Calculated properties

[r²SCAN] Sc6SbSe5 [C2/m]: lowest plasma frequency of any direction = 3.50 eV, highest plasma frequency of any direction = 4.16 eV, plasma frequency along a = 4.03 eV, plasma frequency along b = 4.16 eV, plasma frequency along c = 3.51 eV, root-mean-square Fermi velocity = 4.80 10⁵ m/s
[r²SCAN] AlZnTa [Amm2, no. 38]: lowest plasma frequency of any direction = 2.55 eV, highest plasma frequency of any direction = 3.23 eV, plasma frequency along a = 3.23 eV, plasma frequency along b = 2.55 eV, plasma frequency along c = 2.63 eV, root-mean-square Fermi velocity = 5.03 10⁵ m/s
[r²SCAN] 413 MAX phase Ti₄AlN₃: lowest plasma frequency of any direction = 1.66 eV, highest plasma frequency of any direction = 1.79 eV, plasma frequency along a = 1.66 eV, plasma frequency along b = 1.66 eV, plasma frequency along c = 1.79 eV, root-mean-square Fermi velocity = 2.99 10⁵ m/s
[r²SCAN] Ga₄Co₂Mn [R3̄m, no. 166]: lowest plasma frequency of any direction = 1.28 eV, highest plasma frequency of any direction = 4.98 eV, plasma frequency along a = 4.98 eV, plasma frequency along b = 4.98 eV, plasma frequency along c = 1.28 eV, root-mean-square Fermi velocity = 4.95 10⁵ m/s
[r²SCAN] TiN: lowest plasma frequency of any direction = 7.86 eV, highest plasma frequency of any direction = 7.86 eV, plasma frequency along a = 7.86 eV, plasma frequency along b = 7.86 eV, plasma frequency along c = 7.86 eV, root-mean-square Fermi velocity = 7.40 10⁵ m/s
[r²SCAN] Pd₆PaLi [P4/mmm, no. 123]: lowest plasma frequency of any direction = 3.24 eV, highest plasma frequency of any direction = 3.85 eV, plasma frequency along a = 3.85 eV, plasma frequency along b = 3.85 eV, plasma frequency along c = 3.24 eV, root-mean-square Fermi velocity = 5.24 10⁵ m/s
[r²SCAN] AuRhTa₆ [Pm3̄, no. 200]: lowest plasma frequency of any direction = 3.18 eV, highest plasma frequency of any direction = 3.18 eV, plasma frequency along a = 3.18 eV, plasma frequency along b = 3.18 eV, plasma frequency along c = 3.18 eV, root-mean-square Fermi velocity = 3.01 10⁵ m/s
[r²SCAN] Ti₃AlN₂ MAX phase: lowest plasma frequency of any direction = 2.34 eV, highest plasma frequency of any direction = 2.85 eV, plasma frequency along a = 2.85 eV, plasma frequency along b = 2.85 eV, plasma frequency along c = 2.34 eV, root-mean-square Fermi velocity = 2.59 10⁵ m/s
[r²SCAN] Cu₃La₄Sb₈ [I4̄2m, no. 121]: lowest plasma frequency of any direction = 1.45 eV, highest plasma frequency of any direction = 5.38 eV, plasma frequency along a = 5.38 eV, plasma frequency along b = 5.38 eV, plasma frequency along c = 1.45 eV, root-mean-square Fermi velocity = 7.79 10⁵ m/s
[r²SCAN] Ta₃C₂ [R3̄m, no. 166]: lowest plasma frequency of any direction = 4.50 eV, highest plasma frequency of any direction = 6.56 eV, plasma frequency along a = 4.50 eV, plasma frequency along b = 4.50 eV, plasma frequency along c = 6.56 eV, root-mean-square Fermi velocity = 7.42 10⁵ m/s
[r2SCAN+rVV10] Al₂TbGe₂ [P3̄m1, no. 164]: lowest plasma frequency of any direction = 1.86 eV, highest plasma frequency of any direction = 5.83 eV, plasma frequency along a = 5.83 eV, plasma frequency along b = 5.83 eV, plasma frequency along c = 1.86 eV, root-mean-square Fermi velocity = 8.18 10⁵ m/s
[r2SCAN+rVV10] ScTe [P6₃/mmc, no. 194]: lowest plasma frequency of any direction = 1.77 eV, highest plasma frequency of any direction = 2.56 eV, plasma frequency along a = 2.56 eV, plasma frequency along b = 2.56 eV, plasma frequency along c = 1.77 eV, root-mean-square Fermi velocity = 2.94 10⁵ m/s
[r2SCAN+rVV10] Zr₅MgN₆ [C2/m, no. 12]: lowest plasma frequency of any direction = 4.59 eV, highest plasma frequency of any direction = 6.41 eV, plasma frequency along a = 5.05 eV, plasma frequency along b = 5.61 eV, plasma frequency along c = 5.49 eV, root-mean-square Fermi velocity = 7.35 10⁵ m/s